Simulation summary

Na1 S1 Se1 Ti1 in Pmm2, +3% (001) biaxial strain; DFT-LDA; cell volume per atom 25.3 Å³/atom
C5 Ge3 in Cm; DFT (PBEsol) (remark: doubtful: the gap is so narrow that the bands may be crossed or inverted); theoretical direct gap Eg,dir 0.139 eV
lead tin titanium oxide (Pb2SnTiO6) in P4/mmm; r2SCAN+rVV10; formation energy from the elements -2.18 eV per atom
hafnium tin selenide (HfSn3Se8), isolated sheet; DFT (PBEsol); work function φ 5.80 eV